Pt3S2Se4 (Cm, monoclinic) / LDA (remark: doubtful: it includes the strain energy of another functional's geometry) / E_f -0.45 eV per atom
ReS8Ti3 (P-6m2, hexagonal), on the lattice of Mo3ReS8 / PBE+D3(BJ) / total magnetic moment per atom 0.02 μ_B/atom
FeNi4 (C2/m, monoclinic), +1.6% uniaxial strain along [100] / CHGNet 0.3.0 (machine-learned potential) / volume 10.9 Å³ per atom
Be3PbS2Se2 (R3m) / GGA-PBE (remark: doubtful: it includes the strain energy of another functional's geometry) / E_f -0.60 eV per atom